First-principles data

[DFT-LDA] NaOH (Pbcm), ε_biax = +1.5% in the (010) plane (remark: doubtful: it relaxed to a cell whose proportions differ from the given one's by over 8%): average electron effective mass = 0.42 m_0
[mBJ] YGe₂TaO₆ (Fm3̄m): average electron effective mass = 0.37 m_0
[GGA-PBEsol] PbAl2ZrO6 (Imm2): average electron effective mass = 1.05 m_0
[GGA-PBEsol] SnGeSi4N8 (Pm): average electron effective mass = 0.43 m_0
[r²SCAN] CsCl-type CsAu (Pm3̄m): average electron effective mass = 0.26 m_0
[GLLB-SC] BiSbGa₂Te₆, two-dimensional crystal, biaxial strain ε_∥ = +1.5%: average electron effective mass = 0.23 m_0
[GGA-PBEsol] Ga₃Al₃P₄As₂ (Pmm2): average electron effective mass = 0.33 m_0
[GGA-PBE] α-quartz SiO₂ (P3₁21): average electron effective mass = 0.50 m_0; vs experiment: SiO2 (amorphous): electron mass 0.5 m_e (film, tunnelling effective mass, thermally grown thin oxide, Fowler-Nordheim tunnelling)
[DFT-LDA] SiGe₅N₈ (Pm), ε_biax = -0.75% in the (010) plane: average electron effective mass = 0.32 m_0
[r²SCAN] AsI₃ (R3̄), under an applied pressure of 1 GPa: average electron effective mass = 0.50 m_0
[GGA-PBE] ZnSiO₃ (Pmn2₁): average electron effective mass = 0.42 m_0
[r2SCAN+D3(BJ)] tungsten selenide WSe₃ (P4/ncc), ε_biax = -1% in the (001) plane: average electron effective mass = 0.33 m_0